Q: What does transition-state theory on r2SCAN+rVV10 give for the reaction [C6H5S]* + Ru(EtCp)2 → EtCp* + [C6H5S]Ru(EtCp) (Ru(EtCp)2 = bis(ethylcyclopentadienyl)ruthenium) at a full inhibitor layer of benzenethiol (bound by PhSH → C6H5S* + ½ H2; 2.8 per nm²), less one molecule per cell, on bare TiN(100) (1.78 nm² cell, gas at 10 Pa) (remark: not checked against measurements; a lower path may exist; from a constrained structure, not a true saddle; with estimated vibrations)?
A: The log10 of the probability of reaction per gas-surface collision at 250 °C is -30.4.

Q: What does transition-state theory on r2SCAN+rVV10 give for the reaction Mo(C6H6)2 → C12H11Mo* + H* (by C-H scission) at a full inhibitor layer of aniline (bound by aniline → C6H6N* + ½ H2; 2.6 per nm²) on Mo(110) (clean surface) (surface cell area 1.54 nm², p = 10 Pa) (remark: not checked against measurements; a structure isn't fully relaxed; an unconfirmed saddle; the inhibitors move aside, over an unknown barrier; with estimated vibrations)?
A: The log10 of the probability of reaction per gas-surface collision at 250 °C is -16.8.

Q: What does transition-state theory on optB88-vdW//r2SCAN+rVV10 give for the reaction Hf(NO3)4 → HfN4O12* (with its ring open) at a full inhibitor layer of aniline (bound by aniline → C6H6N* + ½ H2; 2.0 per nm²), less one molecule per cell, on W(110) (clean surface) (surface cell area 1.48 nm², p = 10 Pa) (remark: not checked against measurements; an upper limit; with estimated vibrations)?
A: The log10 of the probability of reaction per gas-surface collision at 250 °C is 0.0.